DFT results

Q: What does DFT (r2SCAN) give for rhombohedral TlVF6 in R-3, no. 148?
A: The calculated density is 5.13 g/cc, the signed distance to the hull of all other phases (positive above) is -49 meV/atom and the cohesive energy (E_coh) is 4.29 eV per atom.

Q: What does r2SCAN+U give for MgMnAl2O6 in R3?
A: The calculated density is 4.23 g/cc and the signed distance to the hull of all other phases (positive above) is 40 meV/atom.

Q: What does r2SCAN+rVV10 give for TlTaNiS3 in Cmcm?
A: The calculated density is 7.80 g/cc, the cohesive energy (E_coh) is 4.99 eV per atom and the DOS at the Fermi level is 0.186 per eV per atom.

Q: What does DFT (r2SCAN) give for CrNi6Si in P4/mmm (no spin)?
A: The calculated density is 8.55 g/cc, the cohesive energy (E_coh) is 4.62 eV per atom and the DOS at the Fermi level is 0.99 per eV per atom.

Task: estimate the DFT (r2SCAN) result for rhombohedral Cs2NaAl3F12 in R-3m, no. 166.
Answer: calculated density 3.82 g/cc, signed distance to the hull of all other phases (positive above) -28 meV/atom and cohesive energy (E_coh) 4.99 eV per atom

Task: estimate the r2SCAN+rVV10 result for hexagonal CsNbTe3 in P6_3/mmc, no. 194.
Answer: calculated density 5.69 g/cc, signed distance to the hull of all other phases (positive above) 4 meV/atom, cohesive energy (E_coh) 3.78 eV per atom and DOS at the Fermi level 0.43 per eV per atom

Task: estimate the rev-vdW-DF2 result for monoclinic LiAuI4 in P2_1/c, no. 14.
Answer: calculated density 5.97 g/cc

Q: What does DFT-PBE give for monoclinic Cs7Tl5In2 in Cm, no. 8?
A: The calculated density is 4.54 g/cc, the signed distance to the hull of all other phases (positive above) is 29 meV/atom and the cohesive energy (E_coh) is 1.51 eV per atom.

Q: What does DFT (r2SCAN) give for tetragonal RbTl2Al2F9 in P4bm, no. 100?
A: The calculated density is 5.82 g/cc, the signed distance to the hull of all other phases (positive above) is 43 meV/atom and the cohesive energy (E_coh) is 4.63 eV per atom.

Task: estimate the DFT (r2SCAN) result for cubic YPd3S4 in Pm-3n, no. 223.
Answer: calculated density 6.00 g/cc, signed distance to the hull of all other phases (positive above) 3 meV/atom, cohesive energy (E_coh) 4.58 eV per atom and DOS at the Fermi level 0.42 per eV per atom

Task: estimate the DFT-PBE result for orthorhombic Tl2AlF5 in Cmcm, no. 63.
Answer: calculated density 5.69 g/cc, signed distance to the hull of all other phases (positive above) -14 meV/atom and cohesive energy (E_coh) 4.34 eV per atom

Task: estimate the r2SCAN+U result for hexagonal LaBeFeO4 in P6_3, no. 173.
Answer: calculated density 5.02 g/cc and signed distance to the hull of all other phases (positive above) 210 meV/atom